First-principles data

compound, symmetry, measured, functional, result
TbZn2, Imma, -, r2SCAN, real part of the dielectric constant at a wavelength of 633 nm -6.6; imaginary part of the relative permittivity at 633 nm 14
RbBC4N4, I41/a, "density 1.764 g/cm³ (tetragonal, calculated from X-ray cell)", r2SCAN, energy above the convex hull 393 meV atom⁻¹; atomisation energy per atom 5.69 eV atom⁻¹; density ρ 1.79 g cm⁻³
Na2MgI2Br2, Cmmm, -, HSE06, calculated VBM–CBM gap 4.77 eV
Sc2ZnIn5, Amm2, -, r2SCAN, cell volume per atom 21.7 Å³/atom
NdDy2In3Se6, C2/m, -, r2SCAN+rVV10, ΔHf -1.49 eV atom⁻¹
CuCoO3, R-3, -, r2SCAN+U shifted to the HSE06 gap, RI at 589 nm (polarization ⊥ c) 4.08; nc(589 nm) 4.29
Y2W2O9, P21/c, -, r2SCAN, me* 3.60 m0
Sr3Fe2Cu2As4, P2/c, -, r2SCAN, Sr 4d projected DOS at the Fermi level (states/eV per Sr atom) 0.10; Fe 3d projected DOS at the Fermi level (states/eV per Fe atom) 0.48; Cu 3d projected DOS at the Fermi level (states/eV per Cu atom) 0.054; As 4s projected DOS at the Fermi level (states/eV per As atom) 0.003; As 4p projected DOS at the Fermi level (states/eV per As atom) 0.080